{"formula": "ordered TiNiGe0.25Si0.75", "sg": "Pm, #6", "case": "+0.5% uniaxial strain along [100]", "xc": "DFT-PBEsol", "calculated VBM–CBM gap [eV]": 0.00}
{"formula": "Mo3S4Se2", "sg": "Cm, #8", "case": "at 6 GPa", "xc": "HSE12", "calculated VBM–CBM gap [eV]": 1.19}